Computed values

hexagonal BaSr in #187; PBEsol; magnetic moment per atom 0.00 μ_B/atom
hexagonal Na5AgBi2 in #187; r2SCAN; mass per unit volume 4.65 g/cc; ΔE vs. competing phases 30 meV atom⁻¹; cohesion energy 2.01 eV atom⁻¹; DOS at the Fermi level 0.01 per eV per atom
orthorhombic YNiSi3 in #65; r2SCAN; planar-surface αs 47 %; quasi-static Q_LSPR (−ε1/ε2) at 300 nm 0.00; reflectance (300 nm) 46 %; light transmittance τv of a layer of thickness 10 nm under daylight illumination 22 %; ΔR between polarizations at 300 nm 9 points; middle principal plasma frequency normalised by the highest 0.92
elpasolite K2NaScF6; HSE06+D3; calculated bandgap energy 9.27 eV